Q: What does RPBE give for Cs2PtI6 (Fm-3m) (remark: doubtful)?
A: The hole mass (harmonic mean over directions) is 0.956 m_e.

Task: estimate the MACE-MPA-0 (machine-learned potential) result for rhombohedral AlCuC₂O₆ (R3̄).
Answer: formation energy -1.7 eV/atom